Computed values

a-SiO₂ with a surface OH coverage of 4.1 per nm², Mo(CO)6 adsorbed on a full inhibitor layer of pivalic acid (bound by tBuCOOH + OH* → C5H9O2* + H2O; 2.8 per nm²), less one molecule per cell,, 1.45 nm² cell, gas at 10 Pa
functional: transition-state theory on rev-vdW-DF2//r2SCAN+rVV10
remark: not checked against measurements; one patch of a glass that a learned potential made; the slab has a lower form; with estimated vibrations
log10 of the fractional coverage of physisorbed or chemisorbed intact molecules in equilibrium with the gas at 250 °C, not counting reactions: -7.8

Cu (111), bare, tetrakis(dimethylamido)hafnium adsorbed on a full inhibitor layer of hexanethiol (bound by HexSH → C6H13S* + ½ H2; 6.1 per nm²), less one molecule per cell,, 1.48 nm² cell, gas at 10 Pa
functional: transition-state theory on r2SCAN+rVV10
remark: not checked against measurements; with estimated vibrations
log10 of the fractional coverage of physisorbed or chemisorbed intact molecules in equilibrium with the gas at 250 °C, not counting reactions: -10.6

amorphous Si3N4 with 4.3 NH2 and 4.3 NH per nm², HfCl4 adsorbed on a full inhibitor layer of CF3COOH (bound by CF3COOH + NH2* → C2O2F3* + NH3; 3.4 per nm²), less one molecule per cell,, 1.16 nm² cell, gas at 10 Pa
functional: transition-state theory on rev-vdW-DF2//r2SCAN+rVV10
remark: not checked against measurements; one patch of a glass that a learned potential made; the slab has a lower form; with estimated vibrations
log10 of the fractional coverage of physisorbed or chemisorbed intact molecules in equilibrium with the gas at 250 °C, not counting reactions: -6.3

a-Al₂O₃ with a surface OH coverage of 7.2 per nm², tricarbonyl(trimethylenemethane)ruthenium adsorbed on a full inhibitor layer of acetic acid (bound by AcOH + OH* → C2H3O2* + H2O; 5.4 per nm²), 1.11 nm² cell, gas at 10 Pa
functional: transition-state theory on HSE06-D3(BJ)//r2SCAN+rVV10
remark: not checked against measurements; one patch of a glass that a learned potential made; the reference layer relaxed to a lower form; the slab has a lower form; with estimated vibrations
log10 of the fractional coverage of physisorbed or chemisorbed intact molecules in equilibrium with the gas at 250 °C, not counting reactions: -9.5

Ru (0001), bare, bis(ethylcyclopentadienyl)ruthenium adsorbed on a full inhibitor layer of 1,3-dimethylimidazol-2-ylidene (bound by IMe → C5H7N2* + ½ H2; 3.8 per nm²), less one molecule per cell,, 1.57 nm² cell, gas at 10 Pa
functional: transition-state theory on r2SCAN+rVV10
remark: not checked against measurements; with estimated vibrations
log10 of the fractional coverage of physisorbed or chemisorbed intact molecules in equilibrium with the gas at 250 °C, not counting reactions: -5.4

W (110), bare, TaCl5 adsorbed, 1.13 nm² cell, gas at 10 Pa
functional: transition-state theory on rev-vdW-DF2//r2SCAN+rVV10
remark: this method missed its lab check on desorption
log10 of the fractional coverage of physisorbed or chemisorbed intact molecules in equilibrium with the gas at 250 °C, not counting reactions: 0.0

TiN(100) (clean surface), tricarbonyl(trimethylenemethane)ruthenium adsorbed on a full inhibitor layer of butyltrihydroxysilane (bound by Si(nBu)(OH)3 → SiC4H11O3* + ½ H2; 5.6 per nm²), less one molecule per cell,, 1.78 nm² cell, gas at 10 Pa
functional: transition-state theory on r2SCAN+rVV10
remark: not checked against measurements; with estimated vibrations
log10 of the fractional coverage of physisorbed or chemisorbed intact molecules in equilibrium with the gas at 250 °C, not counting reactions: -8.1

Mo (110), bare, trimethylgallium adsorbed on a full inhibitor layer of (dimethylamino)trimethylsilane (bound by SiMe3(NMe2) → SiC5H14N* + ½ H2; 2.0 per nm²), less one molecule per cell,, 1.54 nm² cell, gas at 10 Pa
functional: transition-state theory on optB88-vdW//r2SCAN+rVV10
remark: not checked against measurements; with estimated vibrations
log10 of the fractional coverage of physisorbed or chemisorbed intact molecules in equilibrium with the gas at 250 °C, not counting reactions: 0.0

amorphous TiO2 with 4.1 OH per nm², bis(ethylcyclopentadienyl)ruthenium adsorbed on a full inhibitor layer of aniline (bound by aniline + OH* → C6H6N* + H2O; 2.7 per nm²), 1.46 nm² cell, gas at 10 Pa
functional: transition-state theory on r2SCAN+rVV10
remark: not checked against measurements; one patch of a glass that a learned potential made; with estimated vibrations
log10 of the fractional coverage of physisorbed or chemisorbed intact molecules in equilibrium with the gas at 250 °C, not counting reactions: -4.6

Cu₂O(100) with bridging OH at an areal density of 5.6/nm², standing in for copper's native oxide, H2O adsorbed on a full inhibitor layer of 3-hexyne (bound by hexyne + H* → C6H11*; 2.8 per nm²), 1.43 nm² cell, gas at 10 Pa
functional: transition-state theory on HSE06-D3(BJ)//r2SCAN+rVV10
remark: r2SCAN+rVV10 missed its lab check on layers' densities and losses
log10 of the fractional coverage of physisorbed or chemisorbed intact molecules in equilibrium with the gas at 250 °C, not counting reactions: -7.5